Al3BP4 (space group R3m) was studied in evGW0@r2SCAN, where its calculated direct band gap equals 2.223 eV. tetragonal W3TaHf4Si4 (space group I-42m) was studied in optB88-vdW, where its mean density of states in a window of roughly ±0.4 eV centred on EF equals 0.469 states/eV per atom. CdSc2O (space group R3m) was studied in MACE-MPA-0 (machine-learned potential), where its B0 equals 111 GPa. cubic AuNi7 (space group Fm-3m) was studied in OFR2, where its mean density of states in a window of roughly ±0.2 eV centred on EF equals 1.530 states/eV per atom, its spin polarization near the Fermi level equals -79.79 % and its largest local spin magnetic moment μ_spin equals 0.690 μB.